The recoil ejection of F from the surface of initially bare Si(100), with buckled dimers (p(2×2)), then modified (added F: 8.5 per nm²) (kick along the outward normal to the F atom, which has 1 F-Si bond to the surface and is outermost, 1.18 nm² cell at 0 K) was studied in RPBE on r2SCAN geometries (remark: the same calculation in r2SCAN missed its lab check on differences between elements' cohesive energies), where its energy cost of removing a neutral fluorine atom with all atomic positions fixed equals 5.47 eV.